Relaxed structures from a DFT study of Ru(Me-amd)2(CO)2 adsorbed on Al-terminated RuAl(100) precovered with 13.6 H per nm²

They can include metastable forms and reference structures, such as a clean host or a free molecule. Learned potentials proposed many of the starting structures, and made any amorphous part.

A slab (Al72C10H40N4O2Ru55), relaxed in rev-vdW-DF2 with the first 72 atoms held:
183
Lattice="12.6974 0 0 0 12.6974 0 0 0 32.5" pbc="T T F"
Al 0 0 6
Al 4.233 0 6
Al 8.465 0 6
Al 2.116 2.116 6
Al 6.349 2.116 6
Al 10.581 2.116 6
Al 0 4.233 6
Al 4.233 4.233 6
Al 8.465 4.233 6
Al 2.116 6.349 6
Al 6.349 6.349 6
Al 10.581 6.349 6
Al 0 8.465 6
Al 4.233 8.465 6
Al 8.465 8.465 6
Al 2.116 10.581 6
Al 6.349 10.581 6
Al 10.581 10.581 6
Ru 2.116 0 7.496
Ru 6.349 0 7.496
Ru 10.581 0 7.496
Ru 0 2.116 7.496
Ru 4.233 2.116 7.496
Ru 8.465 2.116 7.496
Ru 2.116 4.233 7.496
Ru 6.349 4.233 7.496
Ru 10.581 4.233 7.496
Ru 0 6.349 7.496
Ru 4.233 6.349 7.496
Ru 8.465 6.349 7.496
Ru 2.116 8.465 7.496
Ru 6.349 8.465 7.496
Ru 10.581 8.465 7.496
Ru 0 10.581 7.496
Ru 4.233 10.581 7.496
Ru 8.465 10.581 7.496
Al 0 0 8.993
Al 4.233 0 8.993
Al 8.465 0 8.993
Al 2.116 2.116 8.993
Al 6.349 2.116 8.993
Al 10.581 2.116 8.993
Al 0 4.233 8.993
Al 4.233 4.233 8.993
Al 8.465 4.233 8.993
Al 2.116 6.349 8.993
Al 6.349 6.349 8.993
Al 10.581 6.349 8.993
Al 0 8.465 8.993
Al 4.233 8.465 8.993
Al 8.465 8.465 8.993
Al 2.116 10.581 8.993
Al 6.349 10.581 8.993
Al 10.581 10.581 8.993
Ru 2.116 0 10.489
Ru 6.349 0 10.489
Ru 10.581 0 10.489
Ru 0 2.116 10.489
Ru 4.233 2.116 10.489
Ru 8.465 2.116 10.489
Ru 2.116 4.233 10.489
Ru 6.349 4.233 10.489
Ru 10.581 4.233 10.489
Ru 0 6.349 10.489
Ru 4.233 6.349 10.489
Ru 8.465 6.349 10.489
Ru 2.116 8.465 10.489
Ru 6.349 8.465 10.489
Ru 10.581 8.465 10.489
Ru 0 10.581 10.489
Ru 4.233 10.581 10.489
Ru 8.465 10.581 10.489
Al 4.242 4.218 11.947
Al 6.364 6.344 11.945
Al 10.563 6.327 11.93
Al 2.108 6.369 11.921
Al 8.448 8.44 11.948
Al 2.113 10.586 11.933
Al 6.334 10.585 11.922
Al 10.597 10.6 11.924
Al 4.227 0.006 11.977
Al 8.469 0.015 11.974
Al 12.693 0.008 11.988
Al 2.112 2.111 11.97
Al 6.351 2.102 11.959
Al 10.586 2.114 11.987
Al 8.485 4.225 11.976
Al 12.68 4.21 11.974
Al 0.022 8.483 11.971
Al 4.225 8.499 11.964
Ru 0.016 6.359 13.441
Ru 4.203 6.382 13.423
Ru 8.467 10.559 13.449
Ru 2.108 0.043 13.54
Ru 6.341 0.025 13.534
Ru 4.231 2.141 13.547
Ru 8.471 2.097 13.546
Ru 2.124 4.24 13.453
Ru 6.352 4.192 13.457
Ru 10.593 4.224 13.548
Ru 10.573 8.456 13.469
Ru 10.586 -0.001 13.554
Ru 0.003 2.137 13.573
Ru 8.446 6.349 13.56
Ru 6.345 8.44 13.573
Ru 2.117 8.464 13.647
Ru 4.238 10.575 13.556
Ru 12.678 10.558 13.555
Al 2.105 6.267 14.722
Al 10.642 6.373 14.684
Al 10.519 10.529 14.711
Al 2.098 10.634 14.666
Al 6.419 10.603 14.662
Al 6.279 6.262 14.772
Al 4.219 0.052 14.939
Al 8.466 4.213 14.947
Al 4.206 4.308 14.864
Al 8.527 8.504 14.877
Al 12.693 0.022 14.978
Al 6.359 2.127 14.966
Al 10.58 2.124 14.992
Al 2.116 2.227 14.979
Al 0.061 4.315 14.983
Al 4.279 8.409 14.977
Al 12.603 8.365 14.985
Al 8.469 12.628 14.965
H 6.398 4.126 15.111
H 6.325 0.036 15.209
H 10.592 0.006 15.226
H 2.109 0.089 15.215
H 8.459 2.076 15.214
H 12.684 2.13 15.238
H 4.266 2.167 15.216
H 10.585 4.22 15.22
H 8.364 6.292 15.223
H 6.343 8.378 15.231
H 4.19 10.607 15.221
H 12.686 10.556 15.234
H 2.104 8.63 15.319
H 4.181 0 16.544
H 8.433 4.289 16.548
C 5.439 5.837 16.529
H 10.566 2.107 16.588
H 2.175 2.243 16.581
H 6.327 2.152 16.565
H 12.694 4.367 16.591
O 4.599 4.85 16.641
H 12.594 8.426 16.603
H 0.032 12.587 16.578
H 8.431 12.556 16.57
O 8.259 8.224 16.85
H 6.123 10.144 16.914
N 4.556 8.716 17.014
H 4.526 10.89 17.238
C 7.318 7.654 17.382
C 5.15 10.006 17.435
H 2.483 10.287 17.636
H 1.346 8.912 17.732
C 3.426 8.355 17.809
Ru 5.721 7.094 17.972
C 2.311 9.305 18.101
N 3.578 7.164 18.278
H 5.414 9.973 18.503
H 6.228 3.858 18.564
H 2.545 5.403 18.658
H 1.608 6.889 19.03
C 2.607 6.428 19.054
H 7.805 4.419 19.152
H 2.215 9.464 19.187
C 6.723 4.413 19.372
N 6.184 5.751 19.439
H 2.959 6.363 20.096
N 5.825 7.807 20.161
H 6.557 3.859 20.31
C 6.146 6.565 20.5
H 5.348 9.779 20.659
C 5.656 8.845 21.15
H 6.591 9.068 21.7
C 6.423 6.133 21.911
H 4.878 8.606 21.901
H 6.549 5.049 21.995
H 7.342 6.617 22.279
H 5.605 6.446 22.577

A slab (Al72C10H40N4O2Ru55), relaxed in rev-vdW-DF2 with the first 72 atoms held:
183
Lattice="12.6974 0 0 0 12.6974 0 0 0 32.5" pbc="T T F"
Al 0 0 6
Al 4.233 0 6
Al 8.465 0 6
Al 2.116 2.116 6
Al 6.349 2.116 6
Al 10.581 2.116 6
Al 0 4.233 6
Al 4.233 4.233 6
Al 8.465 4.233 6
Al 2.116 6.349 6
Al 6.349 6.349 6
Al 10.581 6.349 6
Al 0 8.465 6
Al 4.233 8.465 6
Al 8.465 8.465 6
Al 2.116 10.581 6
Al 6.349 10.581 6
Al 10.581 10.581 6
Ru 2.116 0 7.496
Ru 6.349 0 7.496
Ru 10.581 0 7.496
Ru 0 2.116 7.496
Ru 4.233 2.116 7.496
Ru 8.465 2.116 7.496
Ru 2.116 4.233 7.496
Ru 6.349 4.233 7.496
Ru 10.581 4.233 7.496
Ru 0 6.349 7.496
Ru 4.233 6.349 7.496
Ru 8.465 6.349 7.496
Ru 2.116 8.465 7.496
Ru 6.349 8.465 7.496
Ru 10.581 8.465 7.496
Ru 0 10.581 7.496
Ru 4.233 10.581 7.496
Ru 8.465 10.581 7.496
Al 0 0 8.993
Al 4.233 0 8.993
Al 8.465 0 8.993
Al 2.116 2.116 8.993
Al 6.349 2.116 8.993
Al 10.581 2.116 8.993
Al 0 4.233 8.993
Al 4.233 4.233 8.993
Al 8.465 4.233 8.993
Al 2.116 6.349 8.993
Al 6.349 6.349 8.993
Al 10.581 6.349 8.993
Al 0 8.465 8.993
Al 4.233 8.465 8.993
Al 8.465 8.465 8.993
Al 2.116 10.581 8.993
Al 6.349 10.581 8.993
Al 10.581 10.581 8.993
Ru 2.116 0 10.489
Ru 6.349 0 10.489
Ru 10.581 0 10.489
Ru 0 2.116 10.489
Ru 4.233 2.116 10.489
Ru 8.465 2.116 10.489
Ru 2.116 4.233 10.489
Ru 6.349 4.233 10.489
Ru 10.581 4.233 10.489
Ru 0 6.349 10.489
Ru 4.233 6.349 10.489
Ru 8.465 6.349 10.489
Ru 2.116 8.465 10.489
Ru 6.349 8.465 10.489
Ru 10.581 8.465 10.489
Ru 0 10.581 10.489
Ru 4.233 10.581 10.489
Ru 8.465 10.581 10.489
Al 4.229 4.212 11.937
Al 8.484 4.224 11.917
Al 10.58 6.334 11.925
Al 2.093 6.363 11.922
Al 6.365 6.35 11.934
Al 8.446 8.446 11.942
Al 2.115 10.586 11.927
Al 6.334 10.585 11.922
Al 10.595 10.602 11.92
Al 4.229 0.008 11.979
Al 12.692 0.011 11.983
Al 2.112 2.111 11.972
Al 6.343 2.097 11.953
Al 10.592 2.115 11.979
Al 12.693 4.223 11.973
Al 0.017 8.467 11.971
Al 4.227 8.501 11.96
Al 8.468 12.695 11.96
Ru 6.331 4.196 13.446
Ru 4.221 6.38 13.404
Ru 8.464 10.562 13.45
Ru 2.109 0.042 13.539
Ru 6.344 0.027 13.542
Ru 8.47 2.063 13.528
Ru 2.132 4.229 13.461
Ru 0.019 6.36 13.525
Ru 10.561 8.461 13.469
Ru 12.678 10.571 13.544
Ru 10.584 0.005 13.559
Ru 4.238 2.141 13.562
Ru 12.695 2.128 13.578
Ru 10.613 4.24 13.559
Ru 8.429 6.355 13.583
Ru 6.348 8.441 13.581
Ru 2.116 8.461 13.633
Ru 4.242 10.573 13.557
Al 8.451 4.181 14.62
Al 2.182 6.258 14.706
Al 10.597 6.404 14.679
Al 10.513 10.536 14.704
Al 2.103 10.628 14.653
Al 6.418 10.603 14.663
Al 6.254 6.274 14.779
Al 4.218 0.043 14.938
Al 4.196 4.311 14.876
Al 8.524 8.528 14.891
Al 12.696 0.017 14.977
Al 6.353 2.12 14.964
Al 10.578 2.123 14.988
Al 2.128 2.211 14.982
Al 0.102 4.242 14.987
Al 4.271 8.407 14.968
Al 12.591 8.455 14.962
Al 8.47 12.606 14.975
H 6.431 4.147 15.112
H 6.332 0.041 15.219
H 10.591 0.016 15.234
H 2.106 0.072 15.215
H 8.456 2.033 15.203
H 12.683 2.104 15.247
H 4.271 2.166 15.234
H 10.615 4.31 15.245
H 0.028 6.353 15.201
H 6.338 8.393 15.24
H 4.2 10.603 15.222
H 12.693 10.579 15.226
H 8.335 6.178 15.267
H 2.071 8.535 15.314
C 5.454 5.83 16.542
H 4.191 12.694 16.545
H 2.16 2.201 16.585
H 6.408 2.223 16.565
H 10.506 2.175 16.587
H 0.032 4.372 16.592
H 12.575 8.414 16.58
H 0.025 12.582 16.579
H 8.435 12.566 16.583
O 4.615 4.84 16.653
O 8.248 8.238 16.867
H 6.094 10.144 16.931
N 4.545 8.696 17.019
H 4.489 10.87 17.247
C 7.311 7.662 17.4
C 5.122 9.993 17.448
H 2.444 10.243 17.616
C 3.416 8.327 17.81
H 1.328 8.857 17.752
Ru 5.719 7.087 17.989
C 2.292 9.267 18.101
N 3.578 7.138 18.285
H 5.377 9.96 18.518
H 6.26 3.862 18.585
H 2.559 5.371 18.664
H 1.612 6.849 19.04
C 2.614 6.395 19.062
H 7.833 4.448 19.184
H 2.212 9.444 19.185
C 6.746 4.424 19.394
N 6.185 5.751 19.463
H 2.967 6.332 20.104
N 5.822 7.806 20.192
H 6.592 3.86 20.328
C 6.159 6.569 20.526
H 5.337 9.773 20.699
C 5.691 8.85 21.181
H 6.65 9.094 21.676
C 6.471 6.137 21.93
H 6.555 5.049 22.019
H 4.96 8.604 21.976
H 7.423 6.584 22.258
H 5.693 6.488 22.623

A slab (Al72C10H40N4O2Ru55), relaxed in rev-vdW-DF2 with the first 72 atoms held:
183
Lattice="12.6974 0 0 0 12.6974 0 0 0 32.5" pbc="T T F"
Al 0 0 6
Al 4.233 0 6
Al 8.465 0 6
Al 2.116 2.116 6
Al 6.349 2.116 6
Al 10.581 2.116 6
Al 0 4.233 6
Al 4.233 4.233 6
Al 8.465 4.233 6
Al 2.116 6.349 6
Al 6.349 6.349 6
Al 10.581 6.349 6
Al 0 8.465 6
Al 4.233 8.465 6
Al 8.465 8.465 6
Al 2.116 10.581 6
Al 6.349 10.581 6
Al 10.581 10.581 6
Ru 2.116 0 7.496
Ru 6.349 0 7.496
Ru 10.581 0 7.496
Ru 0 2.116 7.496
Ru 4.233 2.116 7.496
Ru 8.465 2.116 7.496
Ru 2.116 4.233 7.496
Ru 6.349 4.233 7.496
Ru 10.581 4.233 7.496
Ru 0 6.349 7.496
Ru 4.233 6.349 7.496
Ru 8.465 6.349 7.496
Ru 2.116 8.465 7.496
Ru 6.349 8.465 7.496
Ru 10.581 8.465 7.496
Ru 0 10.581 7.496
Ru 4.233 10.581 7.496
Ru 8.465 10.581 7.496
Al 0 0 8.993
Al 4.233 0 8.993
Al 8.465 0 8.993
Al 2.116 2.116 8.993
Al 6.349 2.116 8.993
Al 10.581 2.116 8.993
Al 0 4.233 8.993
Al 4.233 4.233 8.993
Al 8.465 4.233 8.993
Al 2.116 6.349 8.993
Al 6.349 6.349 8.993
Al 10.581 6.349 8.993
Al 0 8.465 8.993
Al 4.233 8.465 8.993
Al 8.465 8.465 8.993
Al 2.116 10.581 8.993
Al 6.349 10.581 8.993
Al 10.581 10.581 8.993
Ru 2.116 0 10.489
Ru 6.349 0 10.489
Ru 10.581 0 10.489
Ru 0 2.116 10.489
Ru 4.233 2.116 10.489
Ru 8.465 2.116 10.489
Ru 2.116 4.233 10.489
Ru 6.349 4.233 10.489
Ru 10.581 4.233 10.489
Ru 0 6.349 10.489
Ru 4.233 6.349 10.489
Ru 8.465 6.349 10.489
Ru 2.116 8.465 10.489
Ru 6.349 8.465 10.489
Ru 10.581 8.465 10.489
Ru 0 10.581 10.489
Ru 4.233 10.581 10.489
Ru 8.465 10.581 10.489
Al 4.22 0.001 11.921
Al 2.131 2.123 11.925
Al 10.576 2.091 11.94
Al 0.005 4.245 11.929
Al 4.249 4.255 11.944
Al 6.379 10.559 11.948
Al 6.364 2.15 11.959
Al 8.441 4.238 11.971
Al 6.347 6.348 11.998
Al 2.121 6.353 11.991
Al 10.574 6.381 11.975
Al 4.228 8.44 11.978
Al 8.463 8.464 11.999
Al 12.696 8.477 11.993
Al 2.082 10.559 11.967
Al 10.584 10.575 11.996
Al 8.489 12.695 11.981
Al 12.667 12.673 11.968
Ru 2.114 0.042 13.444
Ru 6.32 0.022 13.426
Ru 10.579 4.243 13.431
Ru 4.228 10.603 13.411
Ru 0.077 2.091 13.475
Ru 4.227 2.072 13.454
Ru 8.448 2.116 13.536
Ru 2.096 4.176 13.489
Ru 0.006 6.35 13.533
Ru 10.581 -0.001 13.56
Ru 6.367 4.22 13.563
Ru 8.464 6.339 13.563
Ru 4.224 6.366 13.567
Ru 2.11 8.459 13.564
Ru 6.336 8.475 13.567
Ru 10.582 8.461 13.554
Ru 0.01 10.599 13.57
Ru 8.455 10.593 13.562
Al 10.649 2.178 14.67
Al 4.191 4.165 14.666
Al 12.673 4.176 14.711
Al 6.283 10.662 14.798
Al 4.206 12.68 14.826
Al 6.286 2.05 14.947
Al 2.2 10.681 14.855
Al 0.05 0.04 14.96
Al 8.39 0.017 14.96
Al 2.209 2.046 14.99
Al 8.532 4.214 14.99
Al 2.113 6.255 14.978
Al 6.336 6.341 14.997
Al 10.593 6.285 14.975
Al 0 8.473 14.993
Al 8.47 8.464 14.987
Al 4.207 8.566 14.968
Al 10.584 10.591 15.001
H 10.544 0.014 15.227
H 8.442 2.117 15.2
H 6.407 4.212 15.231
H 0.013 6.408 15.195
H 4.231 6.425 15.233
H 8.442 6.361 15.227
H 2.083 8.414 15.229
H 10.58 8.436 15.219
H 6.355 8.478 15.233
H 0.002 10.578 15.235
H 8.446 10.571 15.228
H 8.407 0.05 16.563
H 12.665 0.111 16.564
H 6.295 2.083 16.553
H 8.564 4.157 16.591
H 2.095 6.18 16.587
H 10.649 6.237 16.573
H 6.293 6.296 16.596
H 12.688 8.421 16.584
H 8.424 8.493 16.582
H 4.21 8.612 16.57
H 10.577 10.594 16.596
O 5.99 11.032 16.703
H 4.473 2.988 16.94
C 2.256 11.054 16.944
C 5.036 11.769 16.899
N 2.662 1.875 16.96
H 2.982 4.01 17.175
C 3.474 3.047 17.409
H 0.763 3.641 17.638
O 1.546 10.476 17.707
Ru 3.583 12.545 17.656
H 12.284 2.296 17.77
C 1.622 1.686 17.928
C 0.542 2.694 18.15
H 3.643 3.004 18.496
N 1.792 0.593 18.577
H 6.094 2.184 18.633
H 4.945 9.493 18.982
H 0.041 12.261 19.047
H 3.166 9.465 19.071
H 0.406 2.904 19.222
N 4.769 0.731 19.341
N 3.991 11.371 19.297
C 4.065 9.936 19.483
C 0.876 0.067 19.563
C 5.744 1.773 19.593
C 4.807 12.242 19.922
H 6.633 1.404 20.127
H 0.472 0.862 20.209
H 5.307 2.604 20.175
H 1.405 12.021 20.17
H 4.115 9.69 20.555
H 6.548 11.313 20.764
C 5.653 11.861 21.099
H 5.975 0.045 21.664
H 5.096 11.198 21.774

A slab (Al72C10H40N4O2Ru55), relaxed in rev-vdW-DF2 with the first 72 atoms held:
183
Lattice="12.6974 0 0 0 12.6974 0 0 0 32.5" pbc="T T F"
Al 0 0 6
Al 4.233 0 6
Al 8.465 0 6
Al 2.116 2.116 6
Al 6.349 2.116 6
Al 10.581 2.116 6
Al 0 4.233 6
Al 4.233 4.233 6
Al 8.465 4.233 6
Al 2.116 6.349 6
Al 6.349 6.349 6
Al 10.581 6.349 6
Al 0 8.465 6
Al 4.233 8.465 6
Al 8.465 8.465 6
Al 2.116 10.581 6
Al 6.349 10.581 6
Al 10.581 10.581 6
Ru 2.116 0 7.496
Ru 6.349 0 7.496
Ru 10.581 0 7.496
Ru 0 2.116 7.496
Ru 4.233 2.116 7.496
Ru 8.465 2.116 7.496
Ru 2.116 4.233 7.496
Ru 6.349 4.233 7.496
Ru 10.581 4.233 7.496
Ru 0 6.349 7.496
Ru 4.233 6.349 7.496
Ru 8.465 6.349 7.496
Ru 2.116 8.465 7.496
Ru 6.349 8.465 7.496
Ru 10.581 8.465 7.496
Ru 0 10.581 7.496
Ru 4.233 10.581 7.496
Ru 8.465 10.581 7.496
Al 0 0 8.993
Al 4.233 0 8.993
Al 8.465 0 8.993
Al 2.116 2.116 8.993
Al 6.349 2.116 8.993
Al 10.581 2.116 8.993
Al 0 4.233 8.993
Al 4.233 4.233 8.993
Al 8.465 4.233 8.993
Al 2.116 6.349 8.993
Al 6.349 6.349 8.993
Al 10.581 6.349 8.993
Al 0 8.465 8.993
Al 4.233 8.465 8.993
Al 8.465 8.465 8.993
Al 2.116 10.581 8.993
Al 6.349 10.581 8.993
Al 10.581 10.581 8.993
Ru 2.116 0 10.489
Ru 6.349 0 10.489
Ru 10.581 0 10.489
Ru 0 2.116 10.489
Ru 4.233 2.116 10.489
Ru 8.465 2.116 10.489
Ru 2.116 4.233 10.489
Ru 6.349 4.233 10.489
Ru 10.581 4.233 10.489
Ru 0 6.349 10.489
Ru 4.233 6.349 10.489
Ru 8.465 6.349 10.489
Ru 2.116 8.465 10.489
Ru 6.349 8.465 10.489
Ru 10.581 8.465 10.489
Ru 0 10.581 10.489
Ru 4.233 10.581 10.489
Ru 8.465 10.581 10.489
Al 8.476 0 11.926
Al 8.466 4.245 11.928
Al 12.686 4.206 11.925
Al 4.244 4.255 11.931
Al 12.694 8.49 11.937
Al 6.356 10.57 11.945
Al 4.22 12.694 11.936
Al 12.696 0.001 11.967
Al 2.099 2.108 11.955
Al 6.362 2.129 11.956
Al 10.591 2.115 11.98
Al 2.145 6.359 11.972
Al 6.345 6.356 11.995
Al 10.558 6.354 11.976
Al 4.239 8.441 11.977
Al 8.451 8.447 11.969
Al 2.092 10.574 11.97
Al 10.599 10.579 11.979
Ru 0.007 6.348 13.434
Ru 4.242 10.583 13.436
Ru 2.099 0.026 13.506
Ru 6.334 0.022 13.491
Ru 10.609 0.006 13.532
Ru 4.232 2.09 13.464
Ru 8.458 2.099 13.546
Ru 2.117 4.215 13.465
Ru 6.341 4.234 13.541
Ru 10.593 4.23 13.545
Ru 8.456 10.557 13.469
Ru 0.025 2.111 13.596
Ru 4.219 6.368 13.592
Ru 8.471 6.382 13.574
Ru 2.134 8.446 13.56
Ru 6.337 8.463 13.58
Ru 10.55 8.47 13.556
Ru 12.696 10.581 13.563
Al 4.176 4.18 14.677
Al 8.466 4.243 14.666
Al 0.065 4.298 14.698
Al 12.695 8.409 14.69
Al 8.466 12.603 14.672
Al 2.219 10.615 14.85
Al 6.342 10.606 14.819
Al 4.21 12.664 14.825
Al 6.259 2.114 14.938
Al 2.24 2.115 14.951
Al 10.584 2.107 14.955
Al 2.053 6.274 14.994
Al 6.337 6.355 14.998
Al 10.669 6.357 14.976
Al 8.448 8.546 15.019
Al 4.219 8.558 14.993
Al 10.505 10.59 14.985
Al 0 12.666 14.96
H 6.432 0.104 15.148
H 2.042 0.045 15.164
H 10.608 0.022 15.204
H 8.428 2.035 15.225
H 6.378 4.233 15.222
H 10.565 4.221 15.225
H 8.495 6.398 15.248
H 6.332 8.423 15.247
H 2.085 8.457 15.238
H 10.557 8.47 15.23
H 0.008 10.511 15.238
H 0.036 2.096 15.267
H 4.223 6.41 15.259
H 12.674 0.015 16.555
H 6.372 2.101 16.551
H 10.509 2.136 16.566
H 6.349 6.233 16.6
H 2.073 6.263 16.612
H 10.668 6.298 16.585
H 8.413 8.533 16.619
H 4.221 8.568 16.596
H 10.582 10.616 16.587
O 5.982 11.017 16.718
N 2.636 1.856 16.928
C 2.24 10.978 16.894
C 4.998 11.727 16.899
H 4.458 2.948 16.984
H 2.981 3.984 17.196
C 3.45 3.008 17.427
H 0.768 3.638 17.623
Ru 3.542 12.507 17.642
H 12.25 2.321 17.682
O 1.548 10.368 17.662
C 1.577 1.66 17.88
C 0.511 2.68 18.1
N 1.728 0.557 18.515
H 3.579 2.941 18.517
H 6.005 2.21 18.761
H 12.665 12.225 18.935
H 3.133 9.429 19.037
H 4.913 9.479 19.038
H 0.352 2.864 19.174
N 3.921 11.345 19.294
N 4.689 0.713 19.379
C 0.79 0.026 19.476
C 4.003 9.912 19.492
C 5.637 1.76 19.696
C 4.709 12.22 19.951
H 0.369 0.815 20.118
H 1.304 11.974 20.09
H 6.519 1.394 20.246
H 5.171 2.566 20.291
H 4.002 9.671 20.567
H 6.387 11.238 20.869
C 5.505 11.831 21.162
H 5.844 0.012 21.72
H 4.901 11.206 21.832

A slab (Al72C10H40N4O2Ru55), relaxed in rev-vdW-DF2 with the first 72 atoms held:
183
Lattice="12.6974 0 0 0 12.6974 0 0 0 32.5" pbc="T T F"
Al 0 0 6
Al 4.233 0 6
Al 8.465 0 6
Al 2.116 2.116 6
Al 6.349 2.116 6
Al 10.581 2.116 6
Al 0 4.233 6
Al 4.233 4.233 6
Al 8.465 4.233 6
Al 2.116 6.349 6
Al 6.349 6.349 6
Al 10.581 6.349 6
Al 0 8.465 6
Al 4.233 8.465 6
Al 8.465 8.465 6
Al 2.116 10.581 6
Al 6.349 10.581 6
Al 10.581 10.581 6
Ru 2.116 0 7.496
Ru 6.349 0 7.496
Ru 10.581 0 7.496
Ru 0 2.116 7.496
Ru 4.233 2.116 7.496
Ru 8.465 2.116 7.496
Ru 2.116 4.233 7.496
Ru 6.349 4.233 7.496
Ru 10.581 4.233 7.496
Ru 0 6.349 7.496
Ru 4.233 6.349 7.496
Ru 8.465 6.349 7.496
Ru 2.116 8.465 7.496
Ru 6.349 8.465 7.496
Ru 10.581 8.465 7.496
Ru 0 10.581 7.496
Ru 4.233 10.581 7.496
Ru 8.465 10.581 7.496
Al 0 0 8.993
Al 4.233 0 8.993
Al 8.465 0 8.993
Al 2.116 2.116 8.993
Al 6.349 2.116 8.993
Al 10.581 2.116 8.993
Al 0 4.233 8.993
Al 4.233 4.233 8.993
Al 8.465 4.233 8.993
Al 2.116 6.349 8.993
Al 6.349 6.349 8.993
Al 10.581 6.349 8.993
Al 0 8.465 8.993
Al 4.233 8.465 8.993
Al 8.465 8.465 8.993
Al 2.116 10.581 8.993
Al 6.349 10.581 8.993
Al 10.581 10.581 8.993
Ru 2.116 0 10.489
Ru 6.349 0 10.489
Ru 10.581 0 10.489
Ru 0 2.116 10.489
Ru 4.233 2.116 10.489
Ru 8.465 2.116 10.489
Ru 2.116 4.233 10.489
Ru 6.349 4.233 10.489
Ru 10.581 4.233 10.489
Ru 0 6.349 10.489
Ru 4.233 6.349 10.489
Ru 8.465 6.349 10.489
Ru 2.116 8.465 10.489
Ru 6.349 8.465 10.489
Ru 10.581 8.465 10.489
Ru 0 10.581 10.489
Ru 4.233 10.581 10.489
Ru 8.465 10.581 10.489
Al 2.148 2.131 11.93
Al 10.558 2.091 11.925
Al 8.449 4.202 11.928
Al 6.327 6.325 11.916
Al 2.114 6.356 11.935
Al 10.604 6.37 11.92
Al 8.483 8.494 11.923
Al 6.345 10.612 11.93
Al 12.675 12.674 11.944
Al 4.265 0.006 11.976
Al 8.458 0.003 11.977
Al 6.347 2.119 11.981
Al 4.23 4.23 11.986
Al 0.028 4.257 11.95
Al 0.004 8.46 11.989
Al 4.201 8.469 11.964
Al 2.103 10.557 11.962
Al 10.591 10.576 11.975
Ru 0.002 2.14 13.439
Ru 10.609 4.229 13.446
Ru 8.465 6.349 13.421
Ru 6.325 8.47 13.438
Ru 2.131 12.68 13.426
Ru 4.242 6.354 13.547
Ru 4.201 10.584 13.549
Ru 8.488 10.596 13.549
Ru 6.346 0.017 13.574
Ru 4.25 2.131 13.572
Ru 8.457 2.105 13.564
Ru 2.107 4.22 13.572
Ru 6.348 4.233 13.583
Ru 12.683 6.331 13.567
Ru 2.12 8.491 13.568
Ru 10.583 8.459 13.581
Ru 12.687 10.568 13.567
Ru 10.576 12.681 13.569
Al 0.078 0.062 14.727
Al 2.065 2.025 14.704
Al 10.639 2.157 14.684
Al 8.544 4.281 14.692
Al 10.521 6.278 14.714
Al 2.115 6.36 14.677
Al 6.407 6.417 14.704
Al 8.385 8.417 14.688
Al 6.338 10.542 14.667
Al 4.156 0.012 14.968
Al 8.46 0.005 14.997
Al 6.349 2.112 15.021
Al 4.231 4.236 14.995
Al 12.646 4.156 15.002
Al 0.013 8.463 14.994
Al 4.286 8.48 14.982
Al 10.585 10.57 14.992
Al 2.099 10.66 14.982
H 4.25 2.146 15.246
H 8.484 2.119 15.244
H 2.112 4.259 15.25
H 0.031 6.328 15.245
H 4.194 6.352 15.225
H 2.145 8.51 15.244
H 4.199 10.588 15.223
H 8.469 10.594 15.229
H 12.669 10.564 15.237
H 6.323 12.671 15.249
H 10.588 12.683 15.245
H 6.36 4.253 15.261
H 10.573 8.436 15.259
H 4.197 0.006 16.569
H 6.412 2.167 16.617
H 0.003 4.235 16.615
H 4.198 4.34 16.592
H 0.01 8.384 16.601
H 4.287 8.434 16.591
H 10.528 10.515 16.592
H 2.066 10.651 16.582
H 8.495 12.694 16.604
H 0.035 0.09 16.658
H 11.313 12.385 17.692
C 12.411 12.461 17.733
H 0.156 11.459 17.819
H 11.218 3.034 17.971
H 10.367 1.486 18.248
H 4.012 11.49 18.338
N 0.233 0.649 18.68
C 10.988 2.259 18.724
O 3.689 2.379 18.69
H 3.514 9.846 18.774
H 0.706 9.096 19.044
C 12.267 1.677 19.247
C 3.674 10.86 19.173
C 2.936 1.729 19.282
H 10.395 2.723 19.522
N 2.474 11.415 19.741
H 4.487 10.824 19.923
C 1.172 9.287 20.025
H 2.114 8.725 20.057
Ru 1.746 0.605 20.185
C 1.422 10.754 20.216
N 0.241 2.076 20.312
H 11.252 11.698 20.362
H 0.508 8.895 20.804
H 11.708 3.703 20.881
H 0.767 4.007 20.939
N 0.616 11.614 20.852
C 12.683 3.246 21.109
C 11.933 11.38 21.177
H 11.726 10.316 21.38
C 2.714 0.804 21.763
H 11.661 11.956 22.073
H 0.008 2.986 22.178
O 3.276 0.962 22.766
